According to r2SCAN+rVV10, a single Ir adatom on Ir(111) under 1.5% of biaxial tension has a shortest interatomic distance to Ir at the equilibrium adsorption site (lowest in energy) of 2.41 angstrom, a height above the topmost atom of the clean surface at the most stable adsorption site of 1.67 angstrom, a net Bader charge at the lowest-energy adsorption site of -0.07 e, an abs(μ_spin) on the adatom (Hirshfeld, lowest site) of 0.66 μB and an energy cost of moving from the fcc to the hcp hollow of -0.154 eV.